Simulation summary

Compound, Method, Zr-N bond distance to the departing ligand in the reactant complex [Å], Overall Wiberg-Mayer bond order between the leaving ligand and the rest of the complex, Relaxed bond stiffness (inverse compliance) of the bond being cleaved [N/m], QTAIM charge of the leaving ligand in the reactant [e], Electronic dissociation energy to unrelaxed fragments [kJ mol⁻¹]
gas-phase reaction Zr(NH2)(NMe2)3 → Zr(NMe2)3 + NH2, PBE0-D3(BJ), 2.070, 0.95, 262, -0.65, 437